Simulation summary

According to PBE0-D3(BJ)//ωB97X-D3(BJ), the gas-phase oxidative addition Ru(dmbd)(CO)2 + HCl → RuH(dmbd)Cl(CO)2 (dmbd: 2,3-dimethylbutadiene) (remark: the same calculation in ωB97M-V missed its lab check on activation energies; part of the path wasn't followed, so the barrier may be higher; one step's saddle wasn't found in DFT) has a ΔH_TS (298 K, singlet, step 2 of 2, vs. separated reactants) of -31.5 kJ/mol. According to PBE0-D3(BJ)//ωB97X-D3(BJ), the gas-phase ligand exchange WH2Cp2 + AlH3 → WH3Cp + AlH2Cp (remark: not checked against measurements; one step's saddle wasn't found in DFT; strong spin-orbit coupling is left out) has a ΔH_TS (298 K, singlet, step 1 of 2, vs. separated reactants) of 51.7 kJ/mol.